bare Cu(111) versus amorphous SiO2 with 4.1 OH per nm², initial uptake of (diisopropylamino)silane after the inhibitor butanethiol (100 Pa; a layer with a one-molecule gap in each cell wherever it stays), precursor at 10 Pa; transition-state theory on optB88-vdW//r2SCAN+rVV10 (no better than guessing on published processes) (remark: r2SCAN+rVV10 missed its lab check on sticking probabilities; first steps on ideal surfaces, not a film's selectivity; one patch of a glass that a learned potential made; the reference surface relaxed to a lower form; the slab has a lower form; this approach missed its lab check on selectivity; uptake on Cu(111) may be too high); log10 of the uptake rate on Cu(111) over that on SiO2 (150 °C) -27.1; log10 of the uptake rate on Cu(111) over that on SiO2 (250 °C) -23.0